Computed values

When Li2SnF6 (P-31m) is calculated with BLYP, the enthalpy of formation is -2.82 eV atom⁻¹.
When Ba4C2N4Br2ICl (P1) is calculated with MACE-MPA-0 (machine-learned potential), the enthalpy of formation is -1.53 eV atom⁻¹.
We ran DFT (PBEsol) on CrB-type TaB and found that its enthalpy of formation is -0.87 eV atom⁻¹.
We ran SevenNet-l3i5 (machine-learned potential) on BeCu2PbSe4 (Ama2) (+1.5% shear strain between [010] and [001]) and found that its strain energy per atom is 0.262 meV per atom and its τ_shear is 0.242 GPa.
We ran DFT (r2SCAN) on TiPd2CoSi4 (Pm) and found that its electronic DOS in a window of about ±0.2 eV centered on the Fermi energy is 0.403 states/eV per atom.
When HgPbSe2 (P-4m2) (on the lattice of CdHgSe2) is calculated with TM, the computed bandgap energy is 0.50 eV.
We ran SCAN on Ga5AlN2As4 (Cm) and found that its electronic DOS in a window of about ±0.4 eV centered on the Fermi energy is 0.027 states/eV per atom.
We ran DFT (LDA) on MnRh2Al4 (R-3m) and found that its magnetic moment per atom is 0.42 μB/atom.
We ran vdW-DF-cx on B19 MoRh (uniaxial strain ∥ [100]: +2.4%, transverse dimensions constant) and found that its electronic DOS in a window of about ±0.2 eV centered on the Fermi energy is 0.807 states/eV per atom and its average Fermi velocity is 5.055 10⁵ m/s.
When ZrPd5In (P4/mmm) is calculated with DFT (r2SCAN), the C33 is 180.3 GPa, the C44 is 75.41 GPa, the ν_H is 0.328, the polycrystalline P-wave velocity is 4.671 km/s, the shear sound speed (polycrystalline) is 2.361 km/s and the elastic Debye temperature θ_D is 304.3 K.
When tetragonal SrZrO3 (I4/mcm) is calculated with DFT (PBEsol), the computed minimum direct band gap is 3.754 eV.
When PtRu8 (I4/mmm) is calculated with DFT (PBEsol), the compression modulus is 336 GPa.